Crystal & System & Functional & Result \\
\hline
gaseous BF(OH2) & name: aquafluoroboron & ωB97M-V//ωB97X-D3(BJ) & B 2s share of the orbital emptied by vertical ionization 63 %; O 2p share of the orbital emptied by vertical ionization 15 %; B 2p share of the orbital emptied by vertical ionization 15 %; share of the orbital emptied by vertical ionization that lies outside the free atoms' occupied shells 4 %; root-mean-square radius of the orbital emptied by vertical ionization 1.6 Å \\
gaseous BCl(NH3) & name: amminechloroboron & ωB97M-V//ωB97X-D3(BJ) & B 2s share of the orbital emptied by vertical ionization 45 %; B 2p share of the orbital emptied by vertical ionization 30 %; Cl 3p share of the orbital emptied by vertical ionization 9 %; H 1s share of the orbital emptied by vertical ionization 4 %; share of the orbital emptied by vertical ionization that lies outside the free atoms' occupied shells 7 %; root-mean-square radius of the orbital emptied by vertical ionization 1.6 Å \\
gaseous BF(NH3) & name: amminefluoroboron & ωB97M-V//ωB97X-D3(BJ) & B 2s share of the orbital emptied by vertical ionization 50 %; N 2p share of the orbital emptied by vertical ionization 26 %; B 2p share of the orbital emptied by vertical ionization 14 %; root-mean-square radius of the orbital emptied by vertical ionization 1.8 Å \\